ordered Ta0.5Nb0.5P [Imm2, no. 44], Imm2 order with 33% unlike pairs
functional: DFT-r2SCAN
E_form: -1.1 eV/atom